Computed values

cubic HfAuCu4 (F-43m), biaxial ε_∥ = +1%, (001) plane | PET-OMat-S (machine-learned potential) | energy relative to the unstrained cell: 2.046 meV/atom | mean in-plane stress, positive in tension: 2.294 GPa